| compound | system | functional | remark | oxygen-17 quadrupolar coupling C_Q [MHz] |
|---|---|---|---|---|
| amorphous Ga-Zn oxide (Ga:Zn = 5:1) | O atom (bonded to 2 Ga and 2 Zn at 1.87 to 2.26 Å), defect-free, quenched sample 1 | r2SCAN with semicore states | such values missed their lab check; a learned potential made the glass | 3.48 |